First-principles data

| compound | space group | case | method | result |
|---|---|---|---|---|
| Ti₂Ru₃Al₃ | #115 | +1.6% biaxial strain in the (100) plane, other dimensions held | r²SCAN | average DOS within approximately ±0.2 eV of the Fermi level 0.466 states/eV per atom |
| HfTaSe₄ | #10 | -1.2% biaxial strain in the (100) plane | PBE | average DOS within approximately ±0.2 eV of the Fermi level 0.347 states/eV per atom |
| Pd₄GeSi₃ | #6 | +2% uniaxial strain along [100], other dimensions held | PBEsol | average DOS within approximately ±0.2 eV of the Fermi level 0.263 states/eV per atom |
| Ta₂CO | #187 | - | PBE | average DOS within approximately ±0.2 eV of the Fermi level 0.040 states/eV per atom |
| Cr₂SeTe | #31 | - | PBEsol | average DOS within approximately ±0.2 eV of the Fermi level 0.684 states/eV per atom; maximum spin magnetic moment on a single atom 3.253 Bohr magnetons |
| Rb₄CuBiBr₃ | #187 | - | PBE | average DOS within approximately ±0.2 eV of the Fermi level 0.311 states/eV per atom |
| CuWSe₄ | #10 | - | LDA (VWN) | average DOS within approximately ±0.2 eV of the Fermi level 0.478 states/eV per atom |
| MnFePd₆ | #123 | - | PBEsol | average DOS within approximately ±0.2 eV of the Fermi level 0.708 states/eV per atom; spin polarisation of the electronic states near the Fermi level -17.16 %; maximum spin magnetic moment on a single atom 3.803 Bohr magnetons |